First-principles data

CaTi(BO₃)₂ (space group #148) | r2SCAN | Vzz(O) 5.52 ×10²¹ V/m² | oxygen electric field gradient (EFG) asymmetry parameter 0.93 | unsigned quadrupole coupling constant (QCC) of O 3.42 MHz | highest zero-field quadrupole resonance frequency of the O nuclei 0.914 MHz